Calculated properties

With RPBE ΔSCF on r²SCAN+rVV10 geometries, we obtain for an N atom (in NH2; bonded to 2 H, and to 3 Ta of the surface) of the adsorbed product of the step NH3 → NH2* + H* (NH3 dissociates at a bond to H) on bare Ta(110) slab (coverage = 0.81/nm2) (remark: not checked against measurements; the product may have lower forms) a XPS chemical shift of N 1s vs. N bonded to 3 H in NH3(g) (adsorbate-free surface work function added) of -2.29 eV.
With DD-r²SCAN, we obtain for a nearest-neighbor Zr_Al–Ca_Al pair in corundum (alumina) (charge-state-specific ground-state geometry) (remark: the supercell may bias an open shell's anisotropy; not checked against measurements) a formation energy shift per percent of tensile biaxial (001) strain, q = +1, at EF = EV of -629 meV/%, a strain derivative of the defect formation energy for uniaxial stress along [100] (tensile strain positive), charge state +1, EF at the VBM, minimum over defect orientations of -254 meV/% and a strain coefficient of the formation energy (tension positive) for uniaxial loading along [100] with free lateral relaxation, most positive over orientations, charge +1, Fermi level at EV of -202 meV/%.